r²SCAN predicts that the calcium hafnium platinum germanide Ca2HfPt4Ge3 (P-4m2) has a bare plasma frequency ω_pl of 3.18 eV, an RMS Fermi velocity of 3.71 ×10⁵ m/s, a ρλ of 20.0 ×10⁻¹⁶ Ω m², a min. plasma freq. of 3.05 eV, an ω_p,max of 3.25 eV and a resistivity scaling figure of merit ρλ for the best axis of 18.7 ×10⁻¹⁶ Ω m². r²SCAN gives Nb4Ru7Ge6 (Im-3m) a bare plasma frequency ω_pl of 1.80 eV, an RMS Fermi velocity of 1.76 ×10⁵ m/s and a ρλ of 32.1 ×10⁻¹⁶ Ω m². r²SCAN gives Ti5PdZn4 intermetallic (Pmmm) a bare plasma frequency ω_pl of 3.57 eV, an RMS Fermi velocity of 3.65 ×10⁵ m/s, a ρλ of 15.1 ×10⁻¹⁶ Ω m², a min. plasma freq. of 3.25 eV, an ω_p,max of 3.87 eV and a resistivity scaling figure of merit ρλ for the best axis of 13.1 ×10⁻¹⁶ Ω m². r²SCAN gives Y2ZnInAl intermetallic (P21/m) a bare plasma frequency ω_pl of 2.68 eV, an RMS Fermi velocity of 3.47 ×10⁵ m/s, a ρλ of 25.6 ×10⁻¹⁶ Ω m², a min. plasma freq. of 2.13 eV, an ω_p,max of 2.94 eV and a resistivity scaling figure of merit ρλ for the best axis of 21.0 ×10⁻¹⁶ Ω m². r²SCAN predicts that Y6RhCu5 intermetallic (Cmmm) has a bare plasma frequency ω_pl of 4.21 eV, an RMS Fermi velocity of 4.58 ×10⁵ m/s, a ρλ of 13.7 ×10⁻¹⁶ Ω m², a min. plasma freq. of 4.10 eV, an ω_p,max of 4.27 eV and a resistivity scaling figure of merit ρλ for the best axis of 13.3 ×10⁻¹⁶ Ω m². r²SCAN predicts that the strontium rhodium antimonide SrRh3Sb2 (C2/m) has a bare plasma frequency ω_pl of 2.23 eV, an RMS Fermi velocity of 2.75 ×10⁵ m/s, a ρλ of 29.2 ×10⁻¹⁶ Ω m², a min. plasma freq. of 1.33 eV, an ω_p,max of 2.97 eV and a resistivity scaling figure of merit ρλ for the best axis of 17.2 ×10⁻¹⁶ Ω m². r²SCAN predicts that Bi6SbO12 (R-3) has a bare plasma frequency ω_pl of 1.31 eV, an RMS Fermi velocity of 1.42 ×10⁵ m/s, a ρλ of 42.7 ×10⁻¹⁶ Ω m², a min. plasma freq. of 1.19 eV, an ω_p,max of 1.53 eV and a resistivity scaling figure of merit ρλ for the best axis of 29.5 ×10⁻¹⁶ Ω m². r²SCAN predicts that V4GeC2As (P-6m2) has a bare plasma frequency ω_pl of 3.90 eV, an RMS Fermi velocity of 3.06 ×10⁵ m/s, a ρλ of 11.9 ×10⁻¹⁶ Ω m², a min. plasma freq. of 3.52 eV, an ω_p,max of 4.07 eV and a resistivity scaling figure of merit ρλ for the best axis of 10.8 ×10⁻¹⁶ Ω m². r2SCAN+rVV10 predicts that La7SnCl12 (R-3) has a bare plasma frequency ω_pl of 1.19 eV, an RMS Fermi velocity of 4.23 ×10⁵ m/s, a ρλ of 147 ×10⁻¹⁶ Ω m², a min. plasma freq. of 0.10 eV, an ω_p,max of 2.06 eV and a resistivity scaling figure of merit ρλ for the best axis of 49.1 ×10⁻¹⁶ Ω m². r²SCAN predicts that YRe4B4 (P42/nmc) has a bare plasma frequency ω_pl of 3.41 eV, an RMS Fermi velocity of 2.94 ×10⁵ m/s, a ρλ of 13.6 ×10⁻¹⁶ Ω m², a min. plasma freq. of 1.95 eV, an ω_p,max of 3.94 eV and a resistivity scaling figure of merit ρλ for the best axis of 10.4 ×10⁻¹⁶ Ω m². r²SCAN predicts that Zr3NiIr2Ga3 intermetallic (P-62m) has a bare plasma frequency ω_pl of 1.95 eV, an RMS Fermi velocity of 2.54 ×10⁵ m/s, a ρλ of 39.0 ×10⁻¹⁶ Ω m², a min. plasma freq. of 0.93 eV, an ω_p,max of 3.11 eV and a resistivity scaling figure of merit ρλ for the best axis of 17.1 ×10⁻¹⁶ Ω m². r²SCAN predicts that Y3RuAl3Sn2 intermetallic (P-62m) has a bare plasma frequency ω_pl of 1.57 eV, an RMS Fermi velocity of 2.67 ×10⁵ m/s, a ρλ of 60.3 ×10⁻¹⁶ Ω m², a min. plasma freq. of 1.52 eV, an ω_p,max of 1.59 eV and a resistivity scaling figure of merit ρλ for the best axis of 59.6 ×10⁻¹⁶ Ω m².